DFT results

LiAu3ZrTe4 [#215] by r²SCAN+rVV10 => electrons per atom (filled shells, Te 5p) 4.5, band centre from the valence band top (filled shells, Te 5p) -3.08 eV
BaSrRh2N2 [P-4m2] by r2SCAN => electrons per atom (filled shells, Ba 5p) 6.0, band centre from the Fermi level (filled shells, Ba 5p) -12.92 eV, electrons per atom (filled shells, Rh 4d) 8.0, band centre from the Fermi level (filled shells, Rh 4d) -2.24 eV, electrons per atom (filled shells, N 2p) 4.2, band centre from the Fermi level (filled shells, N 2p) -3.92 eV